DFT results

Calculations on the GeCl⁻ + H dissociation channel of electron attachment to an isolated GeHCl molecule with r2SCAN-D4//ωB97X-D3(BJ) (remark: not checked against measurements) yield a thermochemical threshold energy at 0 K of 1.32 eV. Calculations on the gas-phase dissociative electron attachment e⁻ + Zn(SiH3)2 → Zn(SiH3) + SiH3⁻ with B2GP-PLYP-D3(BJ)//ωB97X-D3(BJ) (remark: not checked against measurements) yield a thermochemical threshold energy at 0 K of 1.54 eV. Calculations on dissociative electron capture by gaseous CFBrI$_{2}$ to give CFI$_{2}$ + Br⁻ with CCSD(T)//ωB97X-D3(BJ) (remark: not checked against measurements) yield a thermochemical threshold energy at 0 K of -0.83 eV. With r2SCAN-D4//ωB97X-D3(BJ), we obtain for the gas-phase dissociative electron attachment e⁻ + PhCF3 → C7H4F3 (SMILES FC(F)(F)c1[c]cccc1) + H⁻ (parent molecule: trifluoromethylbenzene) (remark: not checked against measurements) a thermochemical threshold energy at 0 K of 3.94 eV. With CCSD(T)//ωB97X-D3(BJ), we obtain for the gas-phase dissociative electron attachment e⁻ + P(iPr)Cl2 → PCl2⁻ + iPr (remark: not checked against measurements) a thermochemical threshold energy at 0 K of 1.23 eV. With B2GP-PLYP-D3(BJ)//ωB97X-D3(BJ), we obtain for the gas-phase dissociative electron attachment e⁻ + WF2Cl → WF2 + Cl⁻ (remark: not checked against measurements; a ground state's spin is unsure) a thermochemical threshold energy at 0 K of 0.42 eV. Calculations on the gas-phase ion-pair formation e⁻ + Cu(hfac)(vtms) → Cu(hfac)⁻ + SiMe3(vinyl)⁺ + e⁻ (hfac: hexafluoroacetylacetonato, vtms: vinyltrimethylsilane) with r2SCAN-D4//ωB97X-D3(BJ) (remark: not checked against measurements) yield a thermochemical threshold energy at 0 K of 9.30 eV. With ωB97M-V//ωB97X-D3(BJ), we obtain for the gas-phase dissociative ionization e⁻ + TaO(NH2) → TaO⁺ + NH2 + 2 e⁻ (remark: not checked against measurements; spin-contaminated) a thermochemical threshold energy at 0 K of 12.11 eV. Calculations on the gas-phase dissociative ionization e⁻ + GeHMe3 → GeMe3⁺ + H + 2 e⁻ with r2SCAN-D4//ωB97X-D3(BJ) (remark: not checked against measurements) yield a thermochemical threshold energy at 0 K of 9.87 eV. With ωB97M-V//ωB97X-D3(BJ), we obtain for the gas-phase dissociative electron attachment e⁻ + HfCp2Cl → HfCpCl + Cp⁻ (remark: not checked against measurements; a ground state's spin is unsure; spin-contaminated) a thermochemical threshold energy at 0 K of 2.74 eV. With r2SCAN-D4//ωB97X-D3(BJ), we obtain for the gas-phase dissociative electron attachment e⁻ + GeCl2(CO) → GeCl(CO)⁻ + Cl (remark: not checked against measurements) a thermochemical threshold energy at 0 K of 1.95 eV. With CCSD(T)//ωB97X-D3(BJ), we obtain for dissociative electron attachment to gas-phase TiF yielding F⁻ and Ti (remark: not checked against measurements; a ground state's spin is unsure) a thermochemical threshold energy at 0 K of 2.36 eV. With ωB97M-V//ωB97X-D3(BJ), we obtain for the gas-phase dissociative electron attachment e⁻ + NbO(OMe) → NbO⁻ + OCH3 (remark: not checked against measurements) a thermochemical threshold energy at 0 K of 3.01 eV. Calculations on dissociative electron capture by gaseous NbF$_{2}$Cl$_{2}$ to give NbFCl$_{2}$ + F⁻ with CCSD(T)//ωB97X-D3(BJ) (remark: not checked against measurements) yield a thermochemical threshold energy at 0 K of 2.21 eV. With PBE0-D3(BJ)//ωB97X-D3(BJ), we obtain for the reaction CF$_{2}$BrCF$_{2}$Br(g) + e⁻ → CF$_{2}$BrCF$_{2}$⁺(g) + Br(g) + 2e⁻ (parent molecule: 1,2-dibromotetrafluoroethane) a thermochemical threshold energy at 0 K of 11.51 eV. Calculations on dissociative electron ionisation of an isolated ZrCl molecule into Zr⁺, neutral Cl and 2 outgoing electrons with ωB97M-V//ωB97X-D3(BJ) (remark: not checked against measurements; a ground state's spin is unsure; an atom's spin-orbit lowering may be too small) yield a thermochemical threshold energy at 0 K of 11.20 eV.